Compound	System	Method	Remark	Result
non-crystalline SiOCN with 11 atom % H (represented by Si40O40N18C10H14)	reaction Si-N + CH3OH → Si-OCH3 + H-N of one molecule with one Si-N bond, attack on one representative Si center with 1 O, 2 N and 1 C neighbors, breaking its 1.78 Å bond to the N that bridges 3 Si at 109° and 126° to that bond	transition-state theory on r2SCAN+rVV10	not checked against measurements; the glass is a bond-switching model; the attacked bond doesn't fully break; a higher saddle may lie on the way; no tunnelling or back reaction	pre-exponential factor including the ZPE term at 900 °C (log10 of the value in s⁻¹) 12.6
GeO2 in non-crystalline form	reaction Ge-O + HCl → Ge-Cl + H-O of one molecule with one Ge-O bond, attack on Ge bonded to 4 O, cleaving one typical 1.75 Å bond to O that bridges 2 Ge at 126°	transition-state theory on r2SCAN+rVV10	not checked against measurements; a learned potential made the glass; the highest of 2 saddles; no tunnelling or back reaction	pre-exponential factor including the ZPE term at 900 °C (log10 of the value in s⁻¹) 12.1
As2Se3 in non-crystalline form	reaction As-Se + HF → As-F + H-Se of one molecule with one As-Se bond, for cleavage of one 2.41 Å bond selected for a low transition-state energy, where the attacked As has 3 Se neighbors and the departing Se has 2 As neighbors, with an As–Se–As angle of 89°	transition-state theory on r2SCAN+rVV10	not checked against measurements; a learned potential made the glass; no tunnelling or back reaction	pre-exponential factor including the ZPE term at 900 °C (log10 of the value in s⁻¹) 12.9
normal-density SiO2 continuous random network generated by bond switching	reaction Si-O + HCl → Si-Cl + H-O of one molecule with one Si-O bond, single site chosen for a low-energy product: bond length 1.63 Å, Si under attack with 4 O neighbors, departing O with 2 Si neighbors and a bond angle of 130°	transition-state theory on r2SCAN+rVV10	not checked against measurements; the glass is a bond-switching model; rough, as the saddle's unstable mode wasn't resolved; no tunnelling or back reaction	pre-exponential factor including the ZPE term at 25 °C (log10 of the value in s⁻¹) 12.0; log10(k/s⁻¹) at 400 °C, with the molecule already next to the bond 3.6; log10 per-bond rate (s⁻¹, equilibrated with 1 bar of gas, 400 °C) -1.1; pre-exponential factor including the ZPE term at 400 °C (log10 of the value in s⁻¹) 11.9; log10(k/s⁻¹) at 900 °C, with the molecule already next to the bond 7.1; log10 per-bond rate (s⁻¹, equilibrated with 1 bar of gas, 900 °C) 1.6
amorphous ZnSnO3	reaction Zn-O + H2 → Zn-H + H-O of one molecule with one Zn-O bond, at one 1.99 Å bond picked as typical, with the attacked Zn bonded to 4 O, and the leaving O to 4 Zn at angles of 90°, 109° and 113° to the bond	transition-state theory on r2SCAN+rVV10	not checked against measurements; a learned potential made the glass; other bonds change too; reducing the cations instead may be far more favourable; includes the molecule's move from another atom, where it may react more easily; a higher saddle may lie on the way; no tunnelling or back reaction	pre-exponential factor including the ZPE term at 25 °C (log10 of the value in s⁻¹) 14.5; pre-exponential factor including the ZPE term at 400 °C (log10 of the value in s⁻¹) 13.8; pre-exponential factor including the ZPE term at 900 °C (log10 of the value in s⁻¹) 13.5
a-SiOₓ (x = 1.5, Si44O66 model)	reaction Si-Si + H2 → Si-H + H-Si of one molecule with one Si-Si bond, one bond selected for low TS energy, r = 2.36 Å, CN(attacked Si) = 2 O + 2 Si, CN(leaving Si) = 2 O + 2 Si, angles to the bond at the leaving atom 97°, 115° and 117°	transition-state theory on r2SCAN+rVV10	not checked against measurements; the glass is a bond-switching model; other bonds change too; the highest of 2 saddles; no tunnelling or back reaction	pre-exponential factor including the ZPE term at 25 °C (log10 of the value in s⁻¹) 13.5; log10(k/s⁻¹) at 400 °C, with the molecule already next to the bond 2.1; log10 per-bond rate (s⁻¹, equilibrated with 1 bar of gas, 400 °C) -6.9; pre-exponential factor including the ZPE term at 400 °C (log10 of the value in s⁻¹) 12.8; log10(k/s⁻¹) at 900 °C, with the molecule already next to the bond 6.3; log10 per-bond rate (s⁻¹, equilibrated with 1 bar of gas, 900 °C) -1.2
HfSiO4 in non-crystalline form	reaction Si-O + NH3 → Si-NH2 + H-O of one molecule with one Si-O bond, for cleavage of one 1.6 Å bond selected for a low transition-state energy, where the attacked Si has 4 O neighbors and the departing O has 2 Si neighbors, with an Si–O–Si angle of 130°	transition-state theory on r2SCAN+rVV10	not checked against measurements; a learned potential made the glass; other bonds change too; includes the molecule's move from another atom, where it may react more easily; the attacked bond doesn't fully break; no tunnelling or back reaction	pre-exponential factor including the ZPE term at 25 °C (log10 of the value in s⁻¹) 15.4; pre-exponential factor including the ZPE term at 400 °C (log10 of the value in s⁻¹) 14.1; pre-exponential factor including the ZPE term at 900 °C (log10 of the value in s⁻¹) 13.7
a-SiC:H with 42 at.% H (modeled as Si40C44H60)	reaction Si-C + H2S → Si-SH + H-C of one molecule with one Si-C bond, at one 1.89 Å Si–C bond chosen for a low-energy product, with the attacked Si bonded to 4 C and the leaving C bonded to 1 H and 3 Si at 84°, 113° and 116° to the bond	transition-state theory on r2SCAN+rVV10	not checked against measurements; the glass is a bond-switching model; the highest of 2 saddles; rough, as the saddle's unstable mode wasn't resolved; no tunnelling or back reaction	pre-exponential factor including the ZPE term at 900 °C (log10 of the value in s⁻¹) 12.6